r²SCAN+rVV10 gives a substitutional Mo impurity at the Ge site (Mo_Ge) in Ge4Se3S (P-1) (an ordered alloy, on the 2i site with 1 S + 2 Se neighbours at a mean 2.53 Å) (remark: the spin is unsure) a Mo local moment for q = -1 (PAW sphere) of 0.99 Bohr magnetons.